First-principles data

Sn3PbTe4 in Cmmm, No. 65, electron carriers; r2SCAN + SOC (remark: The undoped crystal's own electrons and holes change the coefficient by 10 μV/K or more up to 10¹⁹ per cm³ at 300 K, up to 10¹⁹ at 600 K and up to 10²⁰ at 900 K, and the second set's often at heavier doping and lower temperature too. Those values, of which some even have their sign reversed, hang on the gap, and on giving electrons and holes the same relaxation time. r2SCAN usually makes a gap too narrow. HSE06 gives these bands a gap of 0.05 eV); highest power factor over relaxation time (with a coefficient of at least 100 microvolt per K, 300 K) 3.4 ×10¹⁰ W/(m K² s); highest power factor over relaxation time (with a coefficient of at least 100 microvolt per K, 600 K) 70 ×10¹⁰ W/(m K² s)
rucklidgeite (Bi2PbTe4), electron carriers; HSE06 + SOC; highest power factor over relaxation time (with a coefficient of at least 100 microvolt per K, 300 K) 2.5 ×10¹⁰ W/(m K² s); highest power factor over relaxation time (with a coefficient of at least 100 microvolt per K, 600 K) 4.8 ×10¹⁰ W/(m K² s)
GaKH2 in Cmcm, No. 63, holes in the valence band; r2SCAN + SOC; highest power factor over relaxation time (300 K) 60 ×10¹⁰ W/(m K² s); highest power factor over relaxation time (600 K) 85 ×10¹⁰ W/(m K² s); highest power factor over relaxation time (900 K) 99 ×10¹⁰ W/(m K² s)
zinc tin diphosphide in P-4m2, No. 115, electron carriers; r2SCAN + SOC (remark: The undoped crystal's own electrons and holes change the coefficient by 10 μV/K or more up to 10¹⁸ per cm³ at 900 K, and the second set's often at heavier doping and lower temperature too. Those values hang on the gap, and on giving electrons and holes the same relaxation time. r2SCAN usually makes a gap too narrow. HSE06 gives these bands a gap of 1.27 eV); highest power factor over relaxation time (300 K) 5.3 ×10¹⁰ W/(m K² s); highest power factor over relaxation time (600 K) 22 ×10¹⁰ W/(m K² s); highest power factor over relaxation time (900 K) 52 ×10¹⁰ W/(m K² s)
Cs2Ni3S4 in P63/mmc, electrons; r2SCAN + SOC (remark: The undoped crystal's own electrons and holes change the coefficient by 10 μV/K or more up to 10¹⁸ per cm³ at 900 K, and the second set's often at heavier doping and lower temperature too. Those values hang on the gap, and on giving electrons and holes the same relaxation time. r2SCAN usually makes a gap too narrow. HSE06 gives these bands a gap of 2.37 eV); highest power factor over relaxation time (300 K) 28 ×10¹⁰ W/(m K² s); highest power factor over relaxation time (600 K) 42 ×10¹⁰ W/(m K² s); highest power factor over relaxation time (900 K) 45 ×10¹⁰ W/(m K² s)
TaSc3O7 in C2221, No. 20, holes in the valence band; r2SCAN + SOC; highest power factor over relaxation time (300 K) 12 ×10¹⁰ W/(m K² s); highest power factor over relaxation time (600 K) 19 ×10¹⁰ W/(m K² s); highest power factor over relaxation time (900 K) 22 ×10¹⁰ W/(m K² s)
stannite Cu2CdSiTe4 in I-42m, holes; HSE06 + SOC; highest power factor over relaxation time (with a coefficient of at least 100 microvolt per K, 600 K) 17 ×10¹⁰ W/(m K² s); highest power factor over relaxation time (with a coefficient of at least 100 microvolt per K, 900 K) 36 ×10¹⁰ W/(m K² s)
YPSe4 in P-1, No. 2, holes in the valence band; HSE06 + SOC; highest power factor over relaxation time (300 K) 13 ×10¹⁰ W/(m K² s); highest power factor over relaxation time (600 K) 20 ×10¹⁰ W/(m K² s); highest power factor over relaxation time (900 K) 25 ×10¹⁰ W/(m K² s)